crystal & symmetry & theory & result \\
\hline
Ra$_2$NiBr$_6$ & P2$_1$/c & r2SCAN+U+rVV10 & energy above the convex hull 13 meV per atom; mass density 5.96 g/cc; formation energy with SOC -1.877 eV per atom \\
NiPdZnIn & F-43m & r²SCAN & average Bader charge of Ni -0.23 e; average Bader charge of Pd -0.66 e; average Bader charge of Zn 0.34 e; average Bader charge of In 0.55 e \\